{"compound": "AlN", "space_group": "F-43m", "system": "interstitial Na at the intrinsic stacking fault on (111), charge +1", "method": "r²SCAN (VASP)", "Bader charge of Na (on the lowest site in the fault) [e]": 0.7, "shortest Na-N distance (on the lowest site in the fault) [Å]": 2.089, "Bader charge of Na (far from the fault) [e]": 0.7, "shortest Na-Al distance (far from the fault) [Å]": 2.125}
{"compound": "interstitial Na in amorphous Ta39Al14N47", "system": "starting positions at the largest voids, after relaxation, mean over sites", "method": "r2SCAN meta-GGA", "remark": "a learned potential made the glass", "Bader charge of Na (at rest) [e]": 0.81, "Bader volume of Na (at rest) [Å³]": 6.8, "magnetic moment of Na (at rest) [μB]": 0, "distance from Na to its nearest atom (at rest) [Å]": 2.25}
{"compound": "interstitial Na in amorphous ZrB2", "system": "starting positions at the largest voids, after relaxation, mean over sites", "method": "r2SCAN meta-GGA", "remark": "a learned potential made the glass", "Bader charge of Na (at rest) [e]": 0.73, "Bader volume of Na (at rest) [Å³]": 7.1, "magnetic moment of Na (at rest) [μB]": 0, "distance from Na to its nearest atom (at rest) [Å]": 2.39}